Formula  Space group  Functional  Remark  Result
hexagonal Zr3Pt2LiZn3 intermetallic  P-62m, hexagonal  HSE06  doubtful: it includes the strain energy of another functional's geometry  ΔHf -0.69 eV atom⁻¹
tetragonal MgSc2Hf intermetallic  P4/mmm, tetragonal  LDA  -  calculated bandgap 0.00 eV